With GGA-PBEsol, we obtain for the (112̄0) surface plane of NbRuGe [P6̄m2] (10.6-Å-thick slab) a density of states within about 0.2 eV of the Fermi level of 0.804 states/eV per atom. With HSE06, we obtain for the (001) surface of VNiGe [Pnma] (10.5 Å film) a density of states within about 0.2 eV of the Fermi level of 0.543 states/eV per atom. With GGA-PBEsol, we obtain for the (100) surface of Ti2NbB4 [Immm] (7.6 Å film) a density of states within about 0.2 eV of the Fermi level of 0.503 states/eV per atom. With LDA, we obtain for the (110) surface of MgZrPtAg [F-43m] (7.0 Å film) a density of states within about 0.2 eV of the Fermi level of 0.733 states/eV per atom. With r2SCAN+rVV10, we obtain for the (110) surface plane of MoRh₃Zn₂ [P4/mmm] (4.0-Å-thick slab) a density of states within about 0.2 eV of the Fermi level of 0.831 states/eV per atom. With GGA-PBEsol, we obtain for the (010) surface of Zr2TiRuN4 [P21/m] (8.0 Å film) a density of states within about 0.2 eV of the Fermi level of 0.361 states/eV per atom. With HSE06, we obtain for the (100) surface of SrAu5Zn [I-4m2] (3.6 Å film) a density of states within about 0.2 eV of the Fermi level of 0.312 states/eV per atom. Calculations on the (101) surface of CaY4Pt5 [P4/mmm] (6.8 Å film) with HSE06 yield a density of states within about 0.2 eV of the Fermi level of 0.378 states/eV per atom. With GGA-PBEsol, we obtain for the (110) surface of NbCr [Pm-3m] (4.3 Å film) a density of states within about 0.2 eV of the Fermi level of 1.360 states/eV per atom, a spin polarisation near the Fermi level of -2.99 % and a largest spin moment on one atom of 1.341 μB. With GGA-PBEsol, we obtain for the (010) surface of Hf2Nb2CN2 [Imm2] (4.5 Å film) a density of states within about 0.2 eV of the Fermi level of 0.590 states/eV per atom. With r²SCAN, we obtain for the (110) surface of Pd4Au3 [Immm] (11.4 Å film) a density of states within about 0.2 eV of the Fermi level of 1.222 states/eV per atom. With HSE06, we obtain for the (110) surface plane of Ca₄ZnAl [P4/mmm] (5.2-Å-thick slab) (remark: doubtful) a density of states within about 0.2 eV of the Fermi level of 0.662 states/eV per atom. Calculations on the (100) surface plane of ZrNiCuSi₂ [I4̄m2] (7.4-Å-thick slab) with HISS+SOC yield a density of states within about 0.2 eV of the Fermi level of 0.443 states/eV per atom. Calculations on La₂Rh₂Pd [P4/mbm] with MS-B86bl yield a density of states within about 0.2 eV of the Fermi level of 0.441 states/eV per atom. Calculations on the (100) surface plane of Zr₃CoBi [P2₁/m] (13.5-Å-thick slab) with optB86b-vdW yield a density of states within about 0.2 eV of the Fermi level of 0.971 states/eV per atom. Calculations on the (110) surface of TiRhCu [I4mm] (8.9 Å film) with GGA-PBEsol yield a density of states within about 0.2 eV of the Fermi level of 0.873 states/eV per atom. With r²SCAN, we obtain for a (112̄0) surface slab of KTl (thickness ~11 Å, Hg replacing the outermost Tl atoms) (remark: doubtful: the cells may differ in a second way, such as a distortion that only some of them made, so their differences needn't come from the stated change) a density of states within about 0.2 eV of the Fermi level of 0.801 states/eV per atom. Calculations on the (100) surface plane of EuGa₂Al₂ [I4/mmm] (4.2-Å-thick slab) with GGA-PBEsol (remark: doubtful) yield a density of states within about 0.2 eV of the Fermi level of 1.214 states/eV per atom. With GGA-PBEsol, we obtain for the (100) surface plane of Y₂ZrP₃ [I4/mmm] (3.9-Å-thick slab) a density of states within about 0.2 eV of the Fermi level of 0.284 states/eV per atom. With HSE06, we obtain for the (110) surface plane of Ti₂NbZn₃ [P4/mmm] (6.0-Å-thick slab) a density of states within about 0.2 eV of the Fermi level of 0.851 states/eV per atom. With HSE06, we obtain for the (112̄0) surface plane of Ta₂Nb₂CN [P3m1] (4.7-Å-thick slab) (remark: doubtful) a density of states within about 0.2 eV of the Fermi level of 0.523 states/eV per atom. With GGA-PBEsol, we obtain for the (001) surface plane of Ba₄In₂O [I4₁/amd] (7.6-Å-thick slab) a density of states within about 0.2 eV of the Fermi level of 0.931 states/eV per atom. Calculations on a (010) surface slab of Ir₂Pt (thickness ~12 Å, Cu replacing the outermost Ir atoms) with HSE06 yield a density of states within about 0.2 eV of the Fermi level of 0.816 states/eV per atom. Calculations on the (101̄0) surface plane of Hf₃Pt₂NiAl₃ [P6̄2m] (6.1-Å-thick slab) with HSE06 (remark: doubtful) yield a density of states within about 0.2 eV of the Fermi level of 0.583 states/eV per atom. With MGGAC, we obtain for the (110) surface plane of Ti₅Ru₄Al [P4/mmm] (8.7-Å-thick slab) a density of states within about 0.2 eV of the Fermi level of 0.662 states/eV per atom. Calculations on the (110) surface plane of ZrTi₂Ru₃ [P4/mmm] (4.4-Å-thick slab) with r²SCAN yield a density of states within about 0.2 eV of the Fermi level of 0.766 states/eV per atom. Calculations on the (001) surface plane of YZr₅In₆ [Immm] (13.4-Å-thick slab) with r²SCAN yield a density of states within about 0.2 eV of the Fermi level of 0.808 states/eV per atom. With r2SCAN+D3(BJ)+SOC, we obtain for the (110) surface plane of V₅Sb₄ [I4/m] (6.9-Å-thick slab) a density of states within about 0.2 eV of the Fermi level of 0.603 states/eV per atom. With r²SCAN, we obtain for a (100) surface slab of Pd₈SbTe₂ (around 7 Å in thickness, indices relative to the ordered structure's axes, outermost Te exchanged for Se) a density of states within about 0.2 eV of the Fermi level of 0.378 states/eV per atom. With r²SCAN, we obtain for the (010) surface plane of W₂Mo₁₃ [P1̄] (12.8-Å-thick slab) (remark: doubtful: a label or description may not fit the structure that was computed) a density of states within about 0.2 eV of the Fermi level of 0.676 states/eV per atom. With GGA-PBEsol, we obtain for the (100) surface plane of ordered Ti₂In₀.₅Ga₀.₅ [C2/m] (13.5-Å-thick slab) a density of states within about 0.2 eV of the Fermi level of 1.402 states/eV per atom. With HSE06, we obtain for WSi [P4/nmm] a density of states within about 0.2 eV of the Fermi level of 0.192 states/eV per atom and a mean Fermi velocity of 5.799 10⁵ m/s.